| Crystal | Symmetry | System | Theory | Result |
|---|---|---|---|---|
| GaAlSe3 | No. 25 | m/n superlattice, m = 2, n = 2 | B3PW91 | calculated bandgap 2.31 eV |
| CoLaGe3 | No. 107 | - | r2SCAN | density of states N(E) averaged over approximately EF ± 0.4 eV 0.364 states/eV per atom |